Calculated properties

* monoclinic ordered Hf₀.₅Zr₀.₅O₂ [#4], S at the O position (S_O), ordered alloy, 2a site coordinated by 2 Zr, 1 Hf and 1 O at an average distance of 2.21 Å: DD-RSH-CAM shortest S–Zr bond length, q = -1 2.36 angstrom, magnitude of the S displacement from its lattice site for defect charge -1 0.41 angstrom, shortest S–Zr bond length, q = -2 2.37 angstrom, magnitude of the S displacement from its lattice site for defect charge -2 0.31 angstrom